Calculated properties

Al2GaN3 [P3m1] was studied in PBEsol, where its bulk modulus B equals 198 GPa.

Within PBE, MgMn4Ge [Pmc21] is found to have a formation energy of 0.13 eV atom⁻¹.